Simulation summary

Compound; Space group; Case; expt.; Functional; Remark; Magnetic moment [μB/atom]
Au₄Co; No. 2; -; -; PBEsol; -; 0.00
Pb₂TiBeSr; No. 129; +1.5% biaxial strain in the (001) plane; -; PBE; doubtful; 0.28
MnZnS2; Cm; +0.5% biaxial strain in the (001) plane; -; HSE06; -; 0.00
CdCuO2; P3m1; -; -; RPBE; -; 0.09
Mn₄AgO₈; No. 166; +1.6% uniaxial strain along [11-20]; -; PBEsol; -; 0.85
CuCo; No. 65; -; -; vdW-DF-C09; -; 0.75
Zn₂Ni₂RhC₂; No. 55; -; -; PBE; -; 0.00
FePt; Pm-3m; on the lattice of FeNi; unstrained FePt (L1_0, P4/mmm): saturation moment per atom 1.7 μB (approximate value, magnetometry); PBE; -; 1.49
CoNaGeO₄; No. 180; -; -; PBE+U; -; 0.19
Mn3Fe3Sn2; P4mm; -; -; PBEsol; -; 1.63
NiCu2Ru; P4/mmm; -; -; WC; -; 0.39
AlMnF₅; No. 63; spins alternating (001) planes; -; LDA; -; 0.00